First-principles data

r²SCAN+D4 run on 1T-molybdenum disulphide, (10-11) face (remark: perhaps lowered by a distortion) finished: surface energy = 0.29 J/m2
r2SCAN run on Ba2GaNbO6 in P63/mmc, (10-11) face finished: surface energy = 1.18 J/m2